| formula | symmetry | theory | result |
|---|---|---|---|
| Cs₂TiI₂Br₄ | I4/mmm, #139 | r2SCAN+D3(BJ)-ATM | hole eff. mass (directional harmonic avg.) 1.003 mₑ; maximum zone-centre phonon frequency ω_max of the modelled cell 254.3 cm⁻¹ |
| Ba2CdO3 | P-3m1 | EV93 | hole eff. mass (directional harmonic avg.) 1.022 mₑ |
| Ca₆Se₃TeS₂ | C2/m, #12 | DFT (r2SCAN) | hole eff. mass (directional harmonic avg.) 0.468 mₑ; maximum zone-centre phonon frequency ω_max of the modelled cell 261.6 cm⁻¹; energy relative to the composition-weighted average of Ca₂SeTe and Ca₂SeS in their R-3m forms 20.14 meV/atom |